Computed values

VCo2Ni (R-3m) by DFT-PBEsol => net magnetic moment μ 0.16 μB/atom
MnNi2 (#139), (110)-oriented surface, t_film = 3.7 Å by DFT-PBE => net magnetic moment μ 1.75 μB/atom
CuZnO2, (110) film, about 8 Å thick ({110} on the underlying tetragonal axes), with Mg for the outermost Cu by DFT (r2SCAN) => net magnetic moment μ 0.12 μB/atom
CoNiCu (#44), (010)-oriented surface, t_film = 5.3 Å by DFT-PBEsol => net magnetic moment μ 0.79 μB/atom
CoPd2Ni (#47), (110)-oriented surface, t_film = 8.5 Å by DFT-PBEsol => net magnetic moment μ 0.87 μB/atom
VTiO4 (#65), (010)-oriented surface, t_film = 9.8 Å by DFT-PBEsol => net magnetic moment μ 0.17 μB/atom
Fe2O3 (#167), (0001)-oriented surface, t_film = 4.4 Å by r2SCAN+rVV10 => net magnetic moment μ 1.20 μB/atom
Mo2Fe (Fmmm), (001) surface, 19.3 Å film by PW91 => net magnetic moment μ 0.76 μB/atom
MnFe2Ni3 (#10) by DFT-PBE => net magnetic moment μ 1.54 μB/atom
SrCaCrReO6 (#216) by PBE+U (remark: doubtful) => net magnetic moment μ 0.10 μB/atom
NdO (#225), (001)-oriented surface, t_film = 5.0 Å by DFT-PBE => net magnetic moment μ 1.92 μB/atom
L12 Ni3Fe (Pm-3m), (111) surface, 6.0 Å film by PW91 => net magnetic moment μ 1.21 μB/atom
PtCrSb2, thin (10-10)-oriented layer, around 7 angstroms thick, outermost antimony swapped out for arsenic by DFT-PBEsol => net magnetic moment μ 0.81 μB/atom
B2 CoFe (#221), (110)-oriented surface, t_film = 11.9 Å by PW91 => net magnetic moment μ 2.23 μB/atom
MnFe2Co (#44) by DFT (r2SCAN) => net magnetic moment μ 2.57 μB/atom
ZrFe6Si5Ge (P-6m2) by DFT-PBEsol (remark: not the ground state) => net magnetic moment μ 0.57 μB/atom